Calculated properties

AuCuK2Cl6 [I4/mmm, no. 139], +1% biaxial strain in the (001) plane by PBEsol -> energy relative to the unstrained structure 0.537 meV per atom, average in-plane stress (tensile positive) 0.581 GPa
NiCuDyGe2 [I-4m2, no. 119], -3% uniaxial strain along [100] by MACE-MPA-0 (machine-learned potential) -> energy relative to the unstrained structure 5.814 meV per atom, uniaxial stress σ (positive in tension) -3.657 GPa
SnPb4Se3Te2 [R3m, no. 160], -0.75% biaxial strain in the (11-20) plane by PET-OMat-S (machine-learned potential) -> energy relative to the unstrained structure 0.750 meV per atom, average in-plane stress (tensile positive) -0.528 GPa
WInO4 [Cmmm], -2% uniaxial strain along [010] by r²SCAN -> energy relative to the unstrained structure 4.503 meV per atom, uniaxial stress σ (positive in tension) -5.694 GPa
Sn2MgSrSe4 [Cmmm, no. 65], +3% biaxial strain in the (100) plane, other dimensions held by r²SCAN -> energy relative to the unstrained structure 16.83 meV per atom, average in-plane stress (tensile positive) 3.239 GPa
GaZr3N [Cmcm, no. 63], +1% uniaxial strain along [001] by PET-OMAD-S (machine-learned potential) -> energy relative to the unstrained structure 1.002 meV per atom, uniaxial stress σ (positive in tension) 1.958 GPa
Hg2Cd3S4Te [R3m], +2.25% biaxial strain in the (10-10) plane, other dimensions held by Stillinger-Weber (force field) -> energy relative to the unstrained structure 11.06 meV per atom, average in-plane stress (tensile positive) 2.851 GPa
CuAu-type IrNb, +2% uniaxial strain along [001] by AM05 (remark: doubtful) -> energy relative to the unstrained structure 5.842 meV per atom
hexagonal delafossite CuScO2, +0.75% uniaxial strain along [0001] by rigid-ion Morse (force field) -> energy relative to the unstrained structure 1.046 meV per atom, uniaxial stress σ (positive in tension) 3.483 GPa
vacancy-ordered double perovskite cesium chloroplatinate, -0.8% uniaxial strain along [110] by PET-MAD-S 1.6 (machine-learned potential) -> energy relative to the unstrained structure 0.134 meV per atom, uniaxial stress σ (positive in tension) -0.163 GPa
CH8N4O4Te [P-1, no. 2], +2% biaxial strain in the (100) plane, other dimensions held by rVV10 -> energy relative to the unstrained structure 1.166 meV per atom, average in-plane stress (tensile positive) 0.944 GPa
CoZnMg2F8 [P-1, no. 2], +3.38% shear strain between [100] and [001] by PET-OMat-S (machine-learned potential) -> energy relative to the unstrained structure 2.887 meV per atom, shear component of the stress tensor 2.326 GPa
KNaZn3O4 [Cm], +2.25% biaxial strain in the (001) plane by PBEsol -> energy relative to the unstrained structure 3.858 meV per atom, average in-plane stress (tensile positive) 2.131 GPa
epsilon-FeSi [P213], -4.5% biaxial strain in the (110) plane by r²SCAN -> energy relative to the unstrained structure 81.92 meV per atom, average in-plane stress (tensile positive) -29.30 GPa
C10H18Br2N4S2Sn [P-1], +2.4% uniaxial strain along [010] by PET-MAD-S 1.6+D3(BJ) (machine-learned potential) (remark: doubtful: the cells may differ in a second way, such as a distortion that only some of them made, so their differences needn't come from the stated change) -> energy relative to the unstrained structure -0.010 meV per atom
Ag2SrSi2 [I4/mmm, no. 139], -1% biaxial strain in the (001) plane by PET-OMAD-S (machine-learned potential) -> energy relative to the unstrained structure 1.296 meV per atom, average in-plane stress (tensile positive) -1.088 GPa